Q: What does SevenNet-l3i5 (machine-learned potential) give for Fe$_{4}$CoNi$_{3}$ (Fmm2) (remark: not the ground state)?
A: The elastic Debye temperature is 352.0 K.

Task: estimate the r²SCAN result for Ag2CdSiSSe3 (Cm).
Answer: elastic Debye temperature 196.7 K

Q: What does r²SCAN give for Hf$_{2}$NbSn (Cmcm)?
A: The elastic Debye temperature is 264.0 K.

Q: What does GGA-PBEsol give for Ti$_{2}$Au$_{2}$AlGa (P$\bar{4}$m2)?
A: The elastic Debye temperature is 312.6 K.

Q: What does SevenNet-l3i5 (machine-learned potential) give for MnAg5Al (P4/mmm) (remark: doubtful: it relaxed to a cell whose proportions differ from the given one's by over 8%)?
A: The elastic Debye temperature is 215.6 K.

Q: What does PET-OMat-S (machine-learned potential) give for FeCo$_{2}$Rh (Pmm2) (remark: not the ground state)?
A: The elastic Debye temperature is 381.5 K.

Task: estimate the GGA-PBEsol result for Hf2Al (Cmcm).
Answer: elastic Debye temperature 287.0 K

Task: estimate the HSE result for BeZn$_{6}$Se$_{7}$ (R3m).
Answer: elastic Debye temperature 290.9 K

Q: What does r²SCAN give for Pd$_{3}$Bi (I4/mmm)?
A: The elastic Debye temperature is 193.1 K.

Task: estimate the HSE result for K$_{2}$TlInSb$_{2}$ (Cm) (at the lattice parameters of K$_{2}$AlInSb$_{2}$).
Answer: elastic Debye temperature 109.6 K

Q: What does optB88-vdW give for Cs1 Ir1 S2 (R3m)?
A: The elastic Debye temperature is 281.5 K.

Q: What does r²SCAN give for Zn$_{3}$P$_{2}$O$_{8}$ (P$\bar{1}$)?
A: The elastic Debye temperature is 450.6 K.

Q: What does r²SCAN give for Cd$_{3}$SeTe$_{2}$ (P$\bar{3}$m1)?
A: The elastic Debye temperature is 213.4 K.

Task: estimate the GGA-PBEsol result for Mg$_{5}$ZnS$_{4}$Te$_{2}$ (P3m1).
Answer: elastic Debye temperature 240.4 K

Q: What does GGA-PBEsol give for Sr$_{4}$Ni$_{3}$P (Pmm2) (at the lattice parameters of Sr$_{4}$Pt$_{3}$P)?
A: The elastic Debye temperature is 225.8 K.

Task: estimate the GGA-PBEsol result for KInBr$_{3}$ (R3).
Answer: elastic Debye temperature 123.2 K

Task: estimate the GGA-PBEsol result for K2CN2 (C2/m).
Answer: elastic Debye temperature 324.5 K

Q: What does r²SCAN give for Ta$_{3}$PdAu$_{2}$Zn$_{6}$ (Cmmm)?
A: The elastic Debye temperature is 279.1 K.

Task: estimate the GGA-PBEsol result for Ir$_{2}$PtCu (P4/mmm).
Answer: elastic Debye temperature 350.4 K

Q: What does HSE give for Cs2K2Mg4Sb3As (I4mm)?
A: The elastic Debye temperature is 187.8 K.

Task: estimate the GGA-PBEsol result for ScInN$_{2}$ (R$\bar{3}$m).
Answer: elastic Debye temperature 594.8 K

Task: estimate the PET-OMat-S (machine-learned potential) result for Ta3Mo4 (R3m).
Answer: elastic Debye temperature 320.5 K

Task: estimate the GGA-PBEsol result for MoIrNi (P2$_{1}$/m).
Answer: elastic Debye temperature 417.4 K

Task: estimate the GGA-PBEsol result for RbAlBiH (P3m1).
Answer: elastic Debye temperature 192.4 K

Task: estimate the PET-MAD-S 1.6+D3(BJ) (machine-learned potential) result for In$_{3}$GaAs$_{3}$Sb (Cm).
Answer: elastic Debye temperature 233.3 K

Q: What does r²SCAN give for ScZrP$_{2}$ (R$\bar{3}$m)?
A: The elastic Debye temperature is 522.5 K.

Q: What does GGA-PBEsol give for Pb$_{5}$S$_{3}$Se$_{2}$ (Immm)?
A: The elastic Debye temperature is 220.3 K.

Q: What does r²SCAN give for Mg$_{5}$Ir$_{6}$Al (Immm)?
A: The elastic Debye temperature is 357.9 K.

Q: What does r²SCAN give for MgMnCoPt (F$\bar{4}$3m)?
A: The elastic Debye temperature is 331.3 K.

Task: estimate the r²SCAN result for RaSrSTe (R3m) (at the lattice parameters of BaSrSTe).
Answer: elastic Debye temperature 209.2 K

Task: estimate the r²SCAN result for WIr$_{2}$ (C2/m).
Answer: elastic Debye temperature 392.9 K

Q: What does r²SCAN give for NbNiMo$_{4}$ (Cmmm)?
A: The elastic Debye temperature is 374.6 K.